Simulation summary

When orthorhombic SrOsSi2 (No. 63) is calculated with DFT (r2SCAN), the crystal density is 6.80 g cm⁻³, the energy above the lowest-energy combination of other phases is 109 meV per atom, the energy of cohesion is 5.23 eV per atom and the total DOS at the Fermi energy is 0.34 per eV per atom.

When orthorhombic VNiPt (No. 44) is calculated with DFT (r2SCAN), the net spin moment is 0.0 Bohr magnetons per atom.